Relaxed structures from a DFT study of S on Pt's site at the 1/2⟨110⟩ 60° dislocation in Pt (Fm-3m)

They can include metastable forms and reference structures, such as a clean host or a free molecule. Learned potentials proposed many of the starting structures, and made any amorphous part.

The defect in the dipole's cell (Pt629S), relaxed in PBEsol with the first 420 atoms held:
630
Lattice="42.2779 0 -0.6929 1.1936 27.1104 0.6847 0 0 8.3149" pbc="T T T"
Pt 40.86 10.074 -0.264
Pt 42.398 12.442 -0.335
Pt 39.259 14.587 -0.259
Pt 14.929 1.365 -0.198
Pt 39.349 7.726 -0.17
Pt 36.134 9.88 -0.16
Pt 37.696 12.225 -0.211
Pt 41.211 3.319 -0.053
Pt 37.839 5.403 -0.083
Pt 34.557 14.402 -0.139
Pt 34.724 0.798 -0.013
Pt 39.685 1.034 0.012
Pt 36.293 3.096 -0.031
Pt 31.428 16.641 -0.037
Pt 32.961 19.008 -0.016
Pt 28.44 18.987 0.079
Pt 30.981 21.285 0.077
Pt 6.497 8.136 0.16
Pt 23.827 19.183 0.162
Pt 19.104 19.406 0.208
Pt 25.807 21.382 0.175
Pt 20.867 21.591 0.25
Pt 3.283 10.302 0.276
Pt 32.673 23.462 0.268
Pt 22.611 23.738 0.27
Pt 1.832 7.935 0.397
Pt 3.902 3.552 0.641
Pt 0.425 5.613 0.55
Pt 34.325 25.638 0.584
Pt 2.385 1.282 0.67
Pt 5.384 5.79 0.67
Pt 7.409 1.505 0.841
Pt 36.349 21.351 0.757
Pt 37.831 23.591 0.782
Pt 42.799 23.824 0.782
Pt 39.347 25.862 0.753
Pt 41.306 21.53 0.872
Pt 39.896 19.208 1.022
Pt 40.049 12.33 1.115
Pt 41.607 14.702 1.062
Pt 38.444 16.842 1.143
Pt 12.444 1.446 1.191
Pt 9.064 3.68 1.159
Pt 41.734 7.829 1.162
Pt 38.498 9.97 1.181
Pt 35.341 12.139 1.224
Pt 36.91 14.479 1.191
Pt 14.135 3.605 1.255
Pt 40.266 5.507 1.277
Pt 10.762 5.854 1.346
Pt 36.963 7.631 1.253
Pt 13.284 8.148 1.343
Pt 33.757 16.672 1.294
Pt 35.228 19.006 1.259
Pt 37.2 0.908 1.405
Pt 42.171 1.156 1.377
Pt 38.747 3.204 1.353
Pt 8.763 8.133 1.436
Pt 30.706 18.963 1.42
Pt 2.049 26.11 1.411
Pt 7.009 26.345 1.436
Pt 10.299 10.499 1.458
Pt 11.866 12.784 1.473
Pt 13.451 15.044 1.499
Pt 8.742 15.061 1.545
Pt 15.062 17.283 1.539
Pt 10.327 17.362 1.539
Pt 26.149 19.072 1.509
Pt 7.154 19.589 1.536
Pt 28.346 21.308 1.51
Pt 3.893 21.74 1.505
Pt 8.726 21.892 1.52
Pt 30.121 23.47 1.534
Pt 5.439 24.047 1.453
Pt 5.625 10.413 1.583
Pt 7.17 12.741 1.56
Pt 4.032 14.919 1.631
Pt 5.595 17.263 1.58
Pt 21.477 19.298 1.577
Pt 2.381 19.417 1.591
Pt 16.719 19.502 1.596
Pt 11.931 19.631 1.558
Pt 33.658 21.317 1.557
Pt 23.322 21.483 1.603
Pt 13.566 21.857 1.617
Pt 10.327 24.161 1.561
Pt 4.186 8.041 1.68
Pt 0.937 10.184 1.742
Pt 2.468 12.557 1.679
Pt 0.869 17.07 1.684
Pt 18.426 21.693 1.653
Pt 20.14 23.853 1.695
Pt 15.229 24.049 1.711
Pt 11.971 26.372 1.709
Pt 16.908 26.219 1.792
Pt 2.878 5.714 1.933
Pt 1.406 3.435 2.005
Pt 35.275 23.471 2.022
Pt 4.893 1.414 2.082
Pt 36.84 25.73 2.113
Pt 41.839 25.987 2.124
Pt 6.46 3.672 2.175
Pt 40.326 23.708 2.189
Pt 42.273 19.314 2.337
Pt 38.853 21.428 2.261
Pt 42.398 12.442 2.437
Pt 40.791 16.959 2.449
Pt 9.943 1.492 2.474
Pt 40.859 10.074 2.507
Pt 39.259 14.587 2.513
Pt 37.541 19.102 2.509
Pt 14.929 1.365 2.573
Pt 8.079 5.824 2.644
Pt 39.349 7.726 2.602
Pt 36.134 9.88 2.612
Pt 37.696 12.225 2.561
Pt 34.557 14.402 2.632
Pt 36.102 16.73 2.608
Pt 36.293 3.096 2.741
Pt 41.211 3.319 2.719
Pt 11.615 3.668 2.662
Pt 37.839 5.403 2.688
Pt 13.394 5.828 2.683
Pt 31.428 16.641 2.734
Pt 34.724 0.798 2.759
Pt 39.685 1.034 2.783
Pt 11.017 8.177 2.773
Pt 12.629 10.482 2.798
Pt 14.214 12.732 2.826
Pt 32.961 19.008 2.756
Pt 30.98 21.285 2.848
Pt 2.986 23.939 2.84
Pt 4.534 26.236 2.789
Pt 6.497 8.136 2.932
Pt 7.97 10.47 2.898
Pt 9.519 12.784 2.899
Pt 15.803 14.967 2.87
Pt 11.096 15.078 2.904
Pt 17.423 17.193 2.923
Pt 7.96 17.331 2.938
Pt 12.695 17.344 2.923
Pt 28.44 18.987 2.851
Pt 23.827 19.183 2.934
Pt 4.767 19.512 2.939
Pt 9.541 19.634 2.925
Pt 25.807 21.382 2.947
Pt 1.466 21.637 2.916
Pt 6.312 21.83 2.886
Pt 11.142 21.902 2.95
Pt 7.883 24.131 2.87
Pt 9.486 26.403 2.935
Pt 3.283 10.302 3.048
Pt 4.817 12.664 3.001
Pt 6.387 15.004 2.968
Pt 3.231 17.173 3.01
Pt 19.104 19.406 2.98
Pt 14.325 19.58 2.967
Pt 20.867 21.591 3.021
Pt 15.994 21.783 3.035
Pt 32.672 23.462 3.04
Pt 22.611 23.738 3.042
Pt 12.779 24.121 3.044
Pt 1.679 14.814 3.077
Pt 17.681 23.958 3.103
Pt 1.832 7.935 3.169
Pt 14.443 26.308 3.173
Pt 0.425 5.613 3.322
Pt 2.385 1.282 3.441
Pt 3.902 3.552 3.412
Pt 5.385 5.79 3.442
Pt 34.325 25.638 3.356
Pt 36.348 21.351 3.529
Pt 39.347 25.862 3.524
Pt 7.409 1.505 3.613
Pt 41.306 21.53 3.643
Pt 37.831 23.591 3.554
Pt 42.799 23.824 3.553
Pt 41.607 14.702 3.833
Pt 39.896 19.208 3.794
Pt 9.064 3.68 3.931
Pt 41.734 7.829 3.933
Pt 40.049 12.33 3.886
Pt 38.444 16.842 3.915
Pt 12.444 1.446 3.963
Pt 14.135 3.605 4.027
Pt 40.266 5.507 4.048
Pt 36.963 7.631 4.025
Pt 38.498 9.97 3.953
Pt 35.341 12.139 3.996
Pt 36.91 14.479 3.962
Pt 35.228 19.006 4.031
Pt 42.171 1.156 4.149
Pt 38.747 3.204 4.125
Pt 10.763 5.854 4.118
Pt 13.284 8.148 4.114
Pt 33.757 16.672 4.065
Pt 37.2 0.908 4.177
Pt 8.763 8.133 4.208
Pt 10.299 10.499 4.23
Pt 11.866 12.784 4.245
Pt 30.706 18.963 4.192
Pt 5.439 24.047 4.225
Pt 2.049 26.11 4.182
Pt 7.009 26.345 4.208
Pt 7.17 12.741 4.331
Pt 13.451 15.044 4.271
Pt 8.742 15.061 4.316
Pt 15.062 17.283 4.311
Pt 10.327 17.362 4.311
Pt 26.149 19.072 4.281
Pt 21.477 19.298 4.349
Pt 7.153 19.589 4.308
Pt 11.931 19.631 4.33
Pt 28.345 21.308 4.282
Pt 33.657 21.317 4.329
Pt 3.893 21.74 4.277
Pt 8.726 21.892 4.292
Pt 30.12 23.47 4.306
Pt 10.327 24.161 4.332
Pt 5.625 10.413 4.355
Pt 2.468 12.557 4.45
Pt 4.032 14.919 4.403
Pt 5.595 17.263 4.352
Pt 2.381 19.417 4.362
Pt 16.719 19.502 4.367
Pt 23.322 21.483 4.375
Pt 18.426 21.693 4.425
Pt 13.566 21.857 4.389
Pt 4.186 8.041 4.452
Pt 0.937 10.184 4.514
Pt 0.869 17.07 4.456
Pt 20.14 23.853 4.467
Pt 15.229 24.049 4.482
Pt 11.971 26.372 4.48
Pt 16.908 26.219 4.564
Pt 2.878 5.714 4.705
Pt 1.406 3.435 4.777
Pt 35.275 23.471 4.794
Pt 4.894 1.414 4.854
Pt 6.46 3.672 4.947
Pt 36.84 25.729 4.884
Pt 41.839 25.987 4.895
Pt 38.853 21.428 5.033
Pt 40.325 23.708 4.96
Pt 42.273 19.314 5.109
Pt 9.943 1.492 5.246
Pt 42.398 12.442 5.208
Pt 40.791 16.959 5.22
Pt 14.929 1.365 5.345
Pt 40.859 10.074 5.279
Pt 37.696 12.225 5.332
Pt 39.259 14.587 5.284
Pt 37.541 19.102 5.281
Pt 11.615 3.668 5.433
Pt 8.079 5.824 5.416
Pt 39.349 7.726 5.373
Pt 36.134 9.88 5.384
Pt 34.557 14.402 5.404
Pt 36.102 16.73 5.38
Pt 34.724 0.798 5.53
Pt 36.293 3.096 5.513
Pt 41.211 3.319 5.491
Pt 37.839 5.403 5.46
Pt 13.394 5.828 5.455
Pt 11.017 8.177 5.545
Pt 31.428 16.641 5.506
Pt 32.961 19.008 5.528
Pt 39.685 1.034 5.555
Pt 12.629 10.482 5.569
Pt 14.214 12.732 5.597
Pt 15.803 14.967 5.641
Pt 28.44 18.987 5.622
Pt 30.98 21.285 5.62
Pt 2.986 23.939 5.612
Pt 7.883 24.131 5.642
Pt 4.534 26.236 5.56
Pt 6.497 8.136 5.703
Pt 7.97 10.47 5.67
Pt 9.519 12.784 5.67
Pt 6.387 15.004 5.739
Pt 11.096 15.078 5.675
Pt 17.423 17.193 5.695
Pt 7.96 17.331 5.71
Pt 12.695 17.344 5.695
Pt 23.827 19.183 5.705
Pt 4.767 19.512 5.711
Pt 9.541 19.634 5.697
Pt 14.325 19.58 5.739
Pt 25.806 21.382 5.718
Pt 1.465 21.637 5.688
Pt 6.312 21.83 5.658
Pt 11.142 21.902 5.722
Pt 9.486 26.403 5.706
Pt 3.283 10.302 5.819
Pt 4.817 12.664 5.772
Pt 1.679 14.814 5.848
Pt 3.231 17.173 5.782
Pt 19.104 19.406 5.751
Pt 20.867 21.591 5.793
Pt 15.994 21.783 5.807
Pt 32.672 23.462 5.812
Pt 22.61 23.738 5.813
Pt 12.779 24.121 5.815
Pt 1.832 7.935 5.94
Pt 17.68 23.958 5.875
Pt 14.443 26.308 5.944
Pt 0.425 5.613 6.093
Pt 34.325 25.638 6.127
Pt 2.385 1.282 6.213
Pt 3.902 3.552 6.184
Pt 5.385 5.79 6.213
Pt 36.348 21.351 6.3
Pt 37.831 23.591 6.326
Pt 42.799 23.824 6.325
Pt 39.347 25.862 6.296
Pt 7.409 1.505 6.384
Pt 41.306 21.53 6.415
Pt 41.607 14.702 6.605
Pt 39.896 19.208 6.565
Pt 12.444 1.446 6.735
Pt 9.064 3.68 6.702
Pt 41.734 7.829 6.705
Pt 38.498 9.97 6.725
Pt 40.049 12.33 6.658
Pt 36.91 14.479 6.734
Pt 38.444 16.842 6.686
Pt 14.135 3.605 6.798
Pt 40.266 5.507 6.82
Pt 36.963 7.631 6.797
Pt 35.341 12.139 6.768
Pt 33.757 16.672 6.837
Pt 35.228 19.006 6.802
Pt 37.2 0.908 6.948
Pt 42.171 1.156 6.921
Pt 38.747 3.204 6.897
Pt 10.762 5.854 6.889
Pt 13.284 8.148 6.886
Pt 8.763 8.133 6.98
Pt 10.299 10.499 7.002
Pt 11.866 12.784 7.017
Pt 13.451 15.044 7.042
Pt 30.706 18.962 6.963
Pt 3.893 21.74 7.048
Pt 5.439 24.047 6.996
Pt 2.049 26.11 6.954
Pt 7.009 26.345 6.979
Pt 5.625 10.413 7.126
Pt 7.17 12.741 7.103
Pt 8.742 15.061 7.088
Pt 5.595 17.263 7.123
Pt 15.062 17.283 7.083
Pt 10.327 17.362 7.083
Pt 26.149 19.072 7.053
Pt 21.477 19.298 7.12
Pt 2.381 19.417 7.134
Pt 16.719 19.502 7.139
Pt 7.153 19.589 7.08
Pt 11.931 19.631 7.101
Pt 28.345 21.308 7.054
Pt 33.657 21.317 7.101
Pt 23.322 21.483 7.147
Pt 8.726 21.892 7.063
Pt 30.12 23.47 7.078
Pt 10.327 24.161 7.104
Pt 4.186 8.041 7.224
Pt 2.468 12.557 7.222
Pt 4.032 14.919 7.174
Pt 0.869 17.07 7.227
Pt 18.426 21.693 7.196
Pt 13.566 21.857 7.16
Pt 20.14 23.853 7.239
Pt 0.937 10.184 7.286
Pt 15.229 24.049 7.254
Pt 16.908 26.219 7.336
Pt 11.971 26.372 7.252
Pt 1.406 3.435 7.549
Pt 2.878 5.714 7.477
Pt 4.893 1.414 7.625
Pt 35.275 23.471 7.566
Pt 6.46 3.672 7.718
Pt 40.325 23.708 7.732
Pt 36.84 25.729 7.656
Pt 41.839 25.987 7.667
Pt 38.853 21.428 7.804
Pt 42.273 19.314 7.88
Pt 9.943 1.492 8.018
Pt 40.791 16.959 7.992
Pt 37.541 19.102 8.053
Pt 11.615 3.668 8.205
Pt 8.079 5.824 8.187
Pt 13.393 5.828 8.227
Pt 36.102 16.73 8.152
Pt 11.017 8.177 8.317
Pt 12.629 10.482 8.341
Pt 4.533 26.236 8.332
Pt 7.97 10.47 8.442
Pt 14.214 12.732 8.369
Pt 9.519 12.784 8.442
Pt 15.803 14.967 8.413
Pt 11.096 15.078 8.447
Pt 6.312 21.83 8.429
Pt 2.986 23.939 8.384
Pt 7.883 24.131 8.414
Pt 4.817 12.664 8.544
Pt 6.387 15.004 8.511
Pt 17.423 17.193 8.467
Pt 7.96 17.331 8.482
Pt 12.695 17.344 8.467
Pt 4.767 19.512 8.483
Pt 9.541 19.634 8.468
Pt 14.325 19.58 8.511
Pt 1.465 21.637 8.46
Pt 11.142 21.902 8.493
Pt 9.485 26.403 8.478
Pt 1.679 14.814 8.62
Pt 3.231 17.173 8.554
Pt 15.994 21.783 8.578
Pt 17.68 23.958 8.647
Pt 12.779 24.121 8.587
Pt 14.443 26.308 8.716
Pt 24.829 0.909 -0.372
Pt 29.764 0.765 -0.288
Pt 19.89 1.143 -0.294
Pt 26.519 3.064 -0.302
Pt 28.171 5.287 -0.192
Pt 23.321 5.457 -0.221
Pt 31.406 2.979 -0.141
Pt 33.009 5.25 -0.097
Pt 29.815 7.51 -0.138
Pt 25.016 7.641 -0.145
Pt 34.579 7.554 -0.113
Pt 26.66 9.843 -0.107
Pt 31.402 9.78 -0.115
Pt 21.96 10.062 -0.096
Pt 28.276 12.089 -0.076
Pt 32.985 12.081 -0.123
Pt 29.862 14.354 -0.051
Pt 23.576 12.291 -0.046
Pt 25.172 14.498 0.013
Pt 20.489 14.744 0.062
Pt 26.769 16.725 0.054
Pt 22.111 16.965 0.122
Pt 27.599 23.528 0.167
Pt 29.296 25.682 0.237
Pt 24.324 25.876 0.279
Pt 19.376 26.112 0.375
Pt 27.296 0.822 1.021
Pt 22.358 1.026 1.049
Pt 17.41 1.259 1.143
Pt 28.957 3.019 1.146
Pt 24.067 3.175 1.087
Pt 25.757 5.358 1.144
Pt 19.131 3.395 1.154
Pt 30.596 5.239 1.242
Pt 20.865 5.552 1.172
Pt 15.927 5.751 1.248
Pt 27.378 7.563 1.24
Pt 22.631 7.749 1.205
Pt 32.248 0.74 1.259
Pt 33.849 3.011 1.324
Pt 35.421 5.312 1.308
Pt 32.192 7.508 1.272
Pt 17.894 7.95 1.264
Pt 29.023 9.789 1.273
Pt 33.769 9.812 1.256
Pt 24.317 9.913 1.285
Pt 19.617 10.173 1.302
Pt 25.925 12.148 1.325
Pt 30.631 12.06 1.29
Pt 32.209 14.357 1.293
Pt 14.958 10.409 1.369
Pt 21.236 12.399 1.361
Pt 16.559 12.637 1.41
Pt 27.513 14.4 1.367
Pt 22.83 14.617 1.427
Pt 29.098 16.656 1.395
Pt 18.149 14.862 1.467
Pt 24.442 16.838 1.477
Pt 19.772 17.085 1.527
Pt 25.097 23.625 1.606
Pt 26.806 25.767 1.621
Pt 31.794 25.648 1.723
Pt 21.848 25.993 1.715
Pt 24.828 0.912 2.4
Pt 29.763 0.767 2.484
Pt 19.877 1.131 2.477
Pt 26.512 3.084 2.474
Pt 21.597 3.282 2.499
Pt 23.299 5.437 2.538
Pt 31.405 2.982 2.632
Pt 16.636 3.507 2.587
Pt 28.168 5.295 2.568
Pt 18.406 5.65 2.591
Pt 29.796 7.511 2.633
Pt 20.249 7.84 2.615
Pt 32.986 12.081 2.648
Pt 33.008 5.25 2.675
Pt 34.578 7.553 2.657
Pt 15.575 8.062 2.687
Pt 26.65 9.825 2.651
Pt 31.399 9.779 2.655
Pt 21.968 10.055 2.662
Pt 17.287 10.295 2.717
Pt 28.284 12.103 2.695
Pt 23.581 12.27 2.723
Pt 29.864 14.359 2.719
Pt 18.899 12.519 2.77
Pt 25.171 14.492 2.782
Pt 20.49 14.743 2.834
Pt 26.769 16.725 2.824
Pt 22.111 16.963 2.892
Pt 27.601 23.529 2.939
Pt 29.292 25.69 3.005
Pt 24.325 25.875 3.05
S 24.72 7.259 3.063
Pt 19.369 26.107 3.147
Pt 27.293 0.828 3.793
Pt 22.352 1.018 3.818
Pt 17.407 1.258 3.915
Pt 28.954 3.023 3.917
Pt 24.051 3.159 3.865
Pt 19.118 3.39 3.922
Pt 25.75 5.346 3.931
Pt 20.845 5.538 3.95
Pt 32.248 0.74 4.03
Pt 30.591 5.243 4.014
Pt 15.926 5.751 4.019
Pt 32.193 7.509 4.039
Pt 27.424 7.571 3.99
Pt 22.611 7.738 3.999
Pt 17.899 7.952 4.035
Pt 29.029 9.798 4.04
Pt 33.769 9.812 4.026
Pt 24.312 9.971 4.04
Pt 33.849 3.011 4.095
Pt 35.42 5.312 4.08
Pt 19.621 10.174 4.072
Pt 14.958 10.408 4.14
Pt 30.633 12.061 4.062
Pt 25.93 12.166 4.093
Pt 21.24 12.398 4.132
Pt 27.514 14.404 4.14
Pt 32.21 14.357 4.065
Pt 16.559 12.637 4.182
Pt 22.83 14.619 4.195
Pt 18.149 14.862 4.239
Pt 29.097 16.656 4.167
Pt 24.442 16.84 4.247
Pt 19.772 17.085 4.298
Pt 25.097 23.625 4.377
Pt 26.806 25.768 4.391
Pt 31.792 25.648 4.493
Pt 21.846 25.992 4.487
Pt 24.832 0.909 5.174
Pt 29.766 0.766 5.253
Pt 19.884 1.139 5.25
Pt 26.507 3.086 5.25
Pt 21.586 3.276 5.273
Pt 23.282 5.42 5.347
Pt 31.404 2.981 5.403
Pt 16.636 3.507 5.36
Pt 33.007 5.25 5.445
Pt 28.173 5.289 5.351
Pt 18.403 5.653 5.366
Pt 29.818 7.512 5.418
Pt 25.016 7.644 5.376
Pt 34.579 7.554 5.43
Pt 20.25 7.842 5.391
Pt 31.405 9.78 5.426
Pt 26.668 9.857 5.417
Pt 21.959 10.065 5.445
Pt 32.986 12.081 5.42
Pt 15.574 8.062 5.456
Pt 17.285 10.296 5.487
Pt 28.28 12.096 5.468
Pt 23.576 12.294 5.508
Pt 18.899 12.519 5.541
Pt 29.863 14.356 5.491
Pt 25.17 14.503 5.556
Pt 20.49 14.744 5.604
Pt 26.77 16.727 5.596
Pt 22.111 16.965 5.664
Pt 27.6 23.529 5.711
Pt 29.292 25.689 5.775
Pt 24.324 25.874 5.822
Pt 19.374 26.111 5.919
Pt 27.303 0.809 6.563
Pt 22.361 1.022 6.59
Pt 24.06 3.17 6.638
Pt 17.411 1.259 6.687
Pt 28.954 3.015 6.687
Pt 19.123 3.397 6.696
Pt 25.745 5.352 6.717
Pt 20.859 5.549 6.723
Pt 32.248 0.739 6.802
Pt 30.593 5.236 6.788
Pt 15.926 5.752 6.791
Pt 32.203 7.509 6.814
Pt 27.408 7.564 6.78
Pt 22.621 7.741 6.781
Pt 17.882 7.951 6.807
Pt 29.034 9.794 6.815
Pt 33.771 9.815 6.799
Pt 24.308 9.952 6.826
Pt 19.615 10.171 6.844
Pt 30.632 12.062 6.834
Pt 32.209 14.357 6.837
Pt 33.849 3.011 6.867
Pt 35.42 5.312 6.851
Pt 14.958 10.407 6.912
Pt 25.926 12.169 6.869
Pt 21.234 12.399 6.906
Pt 27.515 14.403 6.912
Pt 29.098 16.655 6.939
Pt 16.558 12.637 6.953
Pt 22.828 14.629 6.97
Pt 18.149 14.862 7.01
Pt 24.443 16.844 7.02
Pt 19.772 17.085 7.07
Pt 25.096 23.625 7.149
Pt 26.805 25.766 7.164
Pt 31.793 25.647 7.265
Pt 21.848 25.994 7.259
Pt 21.604 3.288 8.043
Pt 16.64 3.508 8.131
Pt 18.407 5.65 8.137
Pt 20.229 7.84 8.156
Pt 15.569 8.061 8.233
Pt 17.285 10.295 8.26
Pt 18.897 12.519 8.313

The defect in the perfect supercell (Pt242S), relaxed in PBEsol with the first 30 atoms held:
243
Lattice="21.6026 0 1.3858 12.0015 20.3671 1.3858 0 0 8.3149" pbc="T T T"
Pt 7.201 6.789 1.386
Pt 8.001 4.526 2.772
Pt 9.601 6.789 2.772
Pt 6.401 9.052 2.772
Pt 25.603 9.052 2.772
Pt 17.602 11.315 2.772
Pt 22.403 11.315 2.772
Pt 19.202 13.578 2.772
Pt 7.201 6.789 4.157
Pt 20.002 11.315 4.157
Pt 21.603 13.578 4.157
Pt 8.001 4.526 5.543
Pt 9.601 6.789 5.543
Pt 6.401 9.052 5.543
Pt 25.603 9.052 5.543
Pt 17.602 11.315 5.543
Pt 22.403 11.315 5.543
Pt 19.202 13.578 5.543
Pt 7.201 6.789 6.929
Pt 20.002 11.315 6.929
Pt 21.603 13.578 6.929
Pt 8.001 4.526 8.315
Pt 9.601 6.789 8.315
Pt 6.401 9.052 8.315
Pt 25.603 9.052 8.315
Pt 17.602 11.315 8.315
Pt 22.403 11.315 8.315
Pt 19.202 13.578 8.315
Pt 20.002 11.315 9.701
Pt 21.603 13.578 9.701
Pt 2.416 0.002 1.39
Pt 7.205 0.002 1.388
Pt 12.004 0.002 1.385
Pt 16.785 0.004 1.393
Pt 4.002 2.265 1.385
Pt 8.803 2.265 1.386
Pt 13.609 2.266 1.379
Pt 18.416 2.277 1.367
Pt 5.601 4.527 1.386
Pt 10.403 4.527 1.384
Pt 15.207 4.53 1.381
Pt 12.002 6.788 1.385
Pt 16.803 6.792 1.383
Pt 8.801 9.051 1.387
Pt 13.601 9.053 1.388
Pt 10.402 11.312 1.388
Pt 15.203 11.314 1.387
Pt 12.003 13.578 1.387
Pt 13.603 15.847 1.382
Pt 0.008 0.003 2.783
Pt 4.815 0.002 2.771
Pt 9.601 0.001 2.773
Pt 14.399 0.003 2.768
Pt 19.206 0.003 2.804
Pt 1.599 2.263 2.769
Pt 6.405 2.267 2.772
Pt 11.202 2.265 2.768
Pt 16.009 2.271 2.771
Pt 20.805 2.267 2.76
Pt 3.2 4.526 2.771
Pt 12.804 4.524 2.768
Pt 17.6 4.54 2.775
Pt 22.405 4.529 2.77
Pt 4.801 6.79 2.772
Pt 14.402 6.79 2.769
Pt 19.203 6.791 2.769
Pt 24.004 6.79 2.771
Pt 11.201 9.05 2.773
Pt 16.002 9.054 2.773
Pt 20.803 9.051 2.771
Pt 8.001 11.313 2.773
Pt 12.803 11.312 2.774
Pt 27.203 11.314 2.772
Pt 9.606 13.57 2.776
Pt 14.404 13.578 2.769
Pt 24.003 13.577 2.772
Pt 28.801 13.573 2.772
Pt 11.206 15.838 2.769
Pt 16.001 15.843 2.77
Pt 20.802 15.84 2.772
Pt 25.602 15.837 2.771
Pt 30.404 15.822 2.776
Pt 12.81 18.112 2.774
Pt 17.605 18.105 2.77
Pt 22.401 18.104 2.772
Pt 27.188 18.097 2.774
Pt 32.016 18.09 2.78
Pt 2.419 0.001 4.15
Pt 7.2 0.001 4.16
Pt 11.981 0.001 4.157
Pt 16.796 0.005 4.178
Pt 4 2.265 4.157
Pt 8.801 2.264 4.158
Pt 13.599 2.261 4.151
Pt 18.405 2.272 4.168
Pt 5.599 4.527 4.158
Pt 10.401 4.526 4.155
Pt 15.2 4.528 4.154
Pt 20.003 4.526 4.155
Pt 12.002 6.786 4.156
Pt 16.799 6.803 4.156
Pt 21.603 6.788 4.157
Pt 13.602 9.048 4.158
Pt 8.801 9.052 4.158
Pt 18.404 9.056 4.157
Pt 23.202 9.051 4.157
Pt 10.402 11.309 4.16
Pt 15.202 11.316 4.158
Pt 24.803 11.315 4.158
Pt 12.01 13.559 4.159
Pt 16.802 13.579 4.157
Pt 26.402 13.577 4.158
Pt 13.602 15.839 4.153
Pt 18.401 15.841 4.157
Pt 23.202 15.84 4.158
Pt 27.999 15.833 4.161
Pt 15.207 18.103 4.156
Pt 20.003 18.104 4.158
Pt 24.796 18.107 4.16
Pt 29.586 18.076 4.189
Pt 4.801 0.002 5.545
Pt 9.589 -0.001 5.548
Pt 14.375 0.004 5.533
Pt 1.587 2.257 5.542
Pt 6.399 2.264 5.544
Pt 11.197 2.263 5.541
Pt 16.004 2.271 5.544
Pt 3.198 4.524 5.542
Pt 12.801 4.525 5.54
Pt 17.598 4.545 5.535
Pt 22.4 4.522 5.542
Pt 4.801 6.79 5.543
Pt 14.401 6.789 5.543
Pt 19.204 6.79 5.543
Pt 24.003 6.788 5.543
Pt 11.201 9.048 5.544
Pt 16.002 9.054 5.545
Pt 20.803 9.051 5.543
Pt 7.999 11.315 5.546
Pt 12.805 11.304 5.55
Pt 27.203 11.315 5.544
Pt 9.602 13.571 5.545
Pt 14.403 13.576 5.543
Pt 24.004 13.578 5.544
Pt 28.804 13.576 5.545
Pt 11.214 15.817 5.535
Pt 16.003 15.84 5.541
Pt 20.802 15.839 5.543
Pt 25.602 15.842 5.545
Pt 30.41 15.833 5.55
Pt 12.809 18.108 5.548
Pt 17.604 18.104 5.542
Pt 22.398 18.102 5.545
Pt 27.196 18.107 5.548
Pt 19.206 0.004 5.582
Pt 20.795 2.251 5.55
Pt 32.013 18.096 5.565
Pt 2.395 0.003 6.923
Pt 7.199 0 6.932
Pt 11.993 0.002 6.929
Pt 16.806 0.02 6.916
Pt 21.581 0.003 6.938
Pt 18.412 2.244 6.936
Pt 3.995 2.263 6.928
Pt 8.8 2.265 6.93
Pt 13.601 2.267 6.923
Pt 5.599 4.526 6.928
Pt 10.402 4.526 6.928
Pt 15.202 4.532 6.925
Pt 20.002 4.512 6.927
Pt 12.001 6.787 6.929
Pt 16.803 6.792 6.931
Pt 21.602 6.787 6.927
Pt 13.601 9.05 6.932
Pt 8.801 9.052 6.93
Pt 18.403 9.052 6.929
Pt 23.202 9.053 6.928
Pt 10.402 11.311 6.931
Pt 15.204 11.314 6.931
Pt 24.803 11.316 6.929
Pt 12.005 13.571 6.93
Pt 16.802 13.578 6.928
Pt 26.405 13.58 6.93
Pt 13.605 15.841 6.926
Pt 18.402 15.84 6.929
Pt 23.204 15.841 6.931
Pt 28.009 15.848 6.93
Pt 15.207 18.105 6.927
Pt 20 18.101 6.93
Pt 24.797 18.104 6.93
Pt 29.615 18.118 6.938
Pt 0.008 0.017 8.3
Pt 4.803 0.002 8.313
Pt 9.6 0.001 8.318
Pt 14.4 0.006 8.306
Pt 20.787 2.24 8.305
Pt 1.594 2.266 8.309
Pt 6.401 2.264 8.315
Pt 11.203 2.264 8.313
Pt 16.015 2.27 8.305
Pt 3.201 4.526 8.314
Pt 12.805 4.526 8.312
Pt 17.608 4.523 8.309
Pt 22.41 4.537 8.312
Pt 4.802 6.789 8.315
Pt 14.401 6.792 8.314
Pt 19.204 6.784 8.313
Pt 24.006 6.793 8.314
Pt 11.201 9.05 8.316
Pt 16.002 9.053 8.316
Pt 20.802 9.051 8.314
Pt 8.001 11.314 8.316
Pt 12.803 11.314 8.319
Pt 27.201 11.314 8.315
Pt 9.603 13.574 8.315
Pt 14.402 13.579 8.315
Pt 24.004 13.578 8.315
Pt 28.802 13.582 8.318
Pt 11.208 15.838 8.309
Pt 16.002 15.842 8.314
Pt 20.803 15.84 8.315
Pt 25.608 15.842 8.317
Pt 30.414 15.842 8.313
Pt 12.804 18.118 8.308
Pt 17.603 18.103 8.315
Pt 22.4 18.104 8.316
Pt 27.202 18.114 8.311
Pt 32.022 18.113 8.304
Pt 20.009 4.521 9.694
Pt 21.603 6.79 9.7
Pt 18.403 9.052 9.7
Pt 23.202 9.052 9.701
Pt 24.8 11.311 9.701
Pt 16.802 13.579 9.7
Pt 26.399 13.571 9.7
Pt 18.402 15.841 9.7
Pt 23.203 15.841 9.701
Pt 28.007 15.845 9.701
Pt 15.204 18.109 9.697
Pt 20.002 18.104 9.701
Pt 24.8 18.104 9.699
Pt 29.603 18.101 9.697
S 30.943 20.005 10.214
